{"compound": "BiGaF6", "space_group": "R-3", "method": "GAM", "mean clamped-ion dielectric constant": 2.572, "static refractive index n(0) averaged over directions": 1.604, "linear birefringence (e-ray index minus o-ray index)": 0.018}
{"compound": "Rb2CaThS4", "space_group": "P2/m", "method": "HSE06 hybrid DFT", "computed electronic band gap [eV]": 3.2}
{"compound": "La2Mn2O3Te2", "space_group": "I4/mmm", "system": "(100) in-plane biaxial strain of -1.6%", "method": "r2SCAN meta-GGA", "strain-induced change in total energy [meV per atom]": 4.233, "mean in-plane stress (negative in compression) [GPa]": -2.147}
{"compound": "Cu2InScSe3S", "space_group": "P1", "method": "DFT (PBEsol)", "formation energy from the elements [eV/atom]": -0.7}
{"compound": "InGaZnO4", "space_group": "R3m", "system": "[11-20] axis strained uniaxially by -1.5%", "method": "PET-OMat-S (machine-learned potential)", "strain-induced change in total energy [meV per atom]": 1.336, "uniaxial normal stress (compression negative) [GPa]": -2.340}
{"compound": "InAlSb2", "space_group": "P-4m2", "system": "(001) biaxial strain, ε∥ = +1.6%, ε⊥ = 0", "method": "DFT (PBEsol)", "strain-induced change in total energy [meV per atom]": 5.300, "mean in-plane stress (negative in compression) [GPa]": 1.613}
{"compound": "Cd2AlIn3O8", "space_group": "R-3m", "method": "HSE06 hybrid DFT", "remark": "doubtful", "harmonic mean of the directional hole effective masses [m_e]": 1.409}
{"compound": "B11 TiAu", "space_group": "P4/nmm", "method": "DFT (PBEsol)", "ab-plane ρ × λ [10⁻¹⁶ Ω m²]": 11.20, "ρλ product along [001] [10⁻¹⁶ Ω m²]": 25.98}